Task: estimate the vdW-DF2 result for tetragonal diplatinum silicide.
Answer: enthalpy of formation -0.52 eV per atom
As measured, it has a formation enthalpy of -213 kJ/mol (298 K).